Within r²SCAN+SOC, monoclinic RhPd$_8$Ag$_2$ [C2/m] is found to have an anisotropy constant K of 0.39 MJ/m³, an anisotropy energy E$_{ani}$ of 0.41 meV per magnetic atom, a magnetocrystalline anisotropy field μ₀H_A of 3.5 T, a magnetic hardness parameter √(K/(μ₀M_s²)) of 2.53 and an upper bound on (BH)_max of 15 kJ/m³. tetragonal Cs$_2$MnBr$_4$Cl$_2$ [I4/mmm] was studied in r²SCAN+SOC, where its anisotropy constant K equals 0.46 MJ/m³ and its anisotropy energy E$_{ani}$ equals 0.81 meV per magnetic atom. tetragonal WCrNi$_{14}$ [P4/mmm] was studied in r²SCAN+SOC, where its anisotropy constant K equals -1.47 MJ/m³ and its anisotropy energy E$_{ani}$ equals -0.32 meV per magnetic atom. Co7Ge3 [C2/m] was studied in r²SCAN+SOC, where its anisotropy constant K equals 0.12 MJ/m³, its anisotropy energy E$_{ani}$ equals 0.012 meV per magnetic atom, its magnetocrystalline anisotropy field μ₀H_A equals 0.30 T, its magnetic hardness parameter √(K/(μ₀M_s²)) equals 0.39 and its upper bound on (BH)_max equals 170 kJ/m³. Within r²SCAN+SOC, orthorhombic VCr$_{14}$Fe [Cmmm] is found to have an anisotropy constant K of 0.032 MJ/m³ and an anisotropy energy E$_{ani}$ of 0.0025 meV per magnetic atom. hexagonal Hf$_6$MnIn$_2$ [P$\bar{6}$2m] was studied in r²SCAN+SOC, where its anisotropy constant K equals 0.53 MJ/m³ and its anisotropy energy E$_{ani}$ equals 0.63 meV per magnetic atom. Sc2NbMn5B2 [P4/mbm] was studied in r²SCAN+SOC, where its anisotropy constant K equals -0.64 MJ/m³ and its anisotropy energy E$_{ani}$ equals -0.11 meV per magnetic atom. VCo4Ga5 [P4/mmm] was studied in r²SCAN+SOC, where its anisotropy constant K equals 0.24 MJ/m³ and its anisotropy energy E$_{ani}$ equals 0.037 meV per magnetic atom. orthorhombic FeNi$_2$ [Immm] was studied in r²SCAN+SOC, where its anisotropy constant K equals 0.81 MJ/m³, its anisotropy energy E$_{ani}$ equals 0.056 meV per magnetic atom, its magnetocrystalline anisotropy field μ₀H_A equals 1.4 T, its magnetic hardness parameter √(K/(μ₀M_s²)) equals 0.68 and its upper bound on (BH)_max equals 439 kJ/m³. tetragonal LaYFe$_2$Si$_2$ [P4mm] was studied in r²SCAN+SOC, where its anisotropy constant K equals 0.17 MJ/m³ and its anisotropy energy E$_{ani}$ equals 0.063 meV per magnetic atom. Within r²SCAN+SOC, orthorhombic Ti$_5$FeIr$_6$ [Immm] is found to have an anisotropy constant K of 0.34 MJ/m³ and an anisotropy energy E$_{ani}$ of 0.37 meV per magnetic atom. Within r²SCAN+SOC, tetragonal ScVPd$_{14}$ [P4/mmm] is found to have an anisotropy constant K of -0.025 MJ/m³ and an anisotropy energy E$_{ani}$ of -0.038 meV per magnetic atom. Within r²SCAN+SOC, LaCo3B2 [P6/mmm] is found to have an anisotropy constant K of 0.029 MJ/m³ and an anisotropy energy E$_{ani}$ of 0.0042 meV per magnetic atom. Within r²SCAN+SOC, tetragonal MnNi$_{15}$Sn$_4$ [P4/mmm] is found to have an anisotropy constant K of 0.0054 MJ/m³ and an anisotropy energy E$_{ani}$ of 0.0014 meV per magnetic atom. Within r²SCAN+SOC, tetragonal Hf$_5$MoFe$_4$ [P4/mmm] is found to have an anisotropy constant K of 0.87 MJ/m³ and an anisotropy energy E$_{ani}$ of 0.22 meV per magnetic atom. YFe2Al3 [Cmcm] was studied in r²SCAN+SOC, where its anisotropy constant K equals 0.022 MJ/m³, its anisotropy energy E$_{ani}$ equals 0.0069 meV per magnetic atom, its magnetocrystalline anisotropy field μ₀H_A equals 0.13 T, its magnetic hardness parameter √(K/(μ₀M_s²)) equals 0.39 and its upper bound on (BH)_max equals 31 kJ/m³. Within r²SCAN+SOC, tetragonal Ca$_2$CoNi$_3$As$_4$ [P$\bar{4}$m2] is found to have an anisotropy constant K of -0.38 MJ/m³ and an anisotropy energy E$_{ani}$ of -0.38 meV per magnetic atom. tetragonal Sc$_2$VPd$_9$ [P4/mmm] was studied in r²SCAN+SOC, where its anisotropy constant K equals -0.16 MJ/m³ and its anisotropy energy E$_{ani}$ equals -0.19 meV per magnetic atom. Within r²SCAN+SOC, orthorhombic Fe$_6$Ni$_5$Pt [Cmmm] is found to have an anisotropy constant K of 1.31 MJ/m³, an anisotropy energy E$_{ani}$ of 0.10 meV per magnetic atom, a magnetocrystalline anisotropy field μ₀H_A of 1.9 T, a magnetic hardness parameter √(K/(μ₀M_s²)) of 0.73 and an upper bound on (BH)_max of 613 kJ/m³. Cr2NiPd9 [P4/mmm] was studied in r²SCAN+SOC, where its anisotropy constant K equals 0.063 MJ/m³ and its anisotropy energy E$_{ani}$ equals 0.023 meV per magnetic atom. monoclinic KCr(C$_2$O$_4$)$_2$·2H$_2$O [C2/m] was studied in r²SCAN+SOC, where its anisotropy constant K equals 0.053 MJ/m³ and its anisotropy energy E$_{ani}$ equals 0.077 meV per magnetic atom. Within r²SCAN+SOC, monoclinic CrVF$_5$ [C2/c] is found to have an anisotropy constant K of 0.043 MJ/m³ and an anisotropy energy E$_{ani}$ of 0.012 meV per magnetic atom. Within r²SCAN+SOC, monoclinic Co$_2$Rh$_2$Ir$_3$ [C2/m] is found to have an anisotropy constant K of 3.17 MJ/m³ and an anisotropy energy E$_{ani}$ of 0.92 meV per magnetic atom. monoclinic NaCr$_5$Se$_8$ [C2/m] was studied in r²SCAN+SOC, where its anisotropy constant K equals 0.0090 MJ/m³ and its anisotropy energy E$_{ani}$ equals 0.0034 meV per magnetic atom.